According to PBE+D3(BJ), a neutral tin monovacancy in rhombohedral Sn₂TiSe₆ (space group R3̄, No. 148) (supercell size: 36 atoms) has a mean radial displacement of the defect's first coordination shell (positive outward) of -0.025 Å and a max. displacement of host atoms of 0.285 Å.
According to PBEsol+D3(BJ), the (110) surface of β-HgS (space group F-43m) (12.5 Å film) has a VBM depth below vacuum of 5.6 eV. In experiments on HgS (phase not stated), the ionisation energy is 5.9 eV (photoelectric threshold).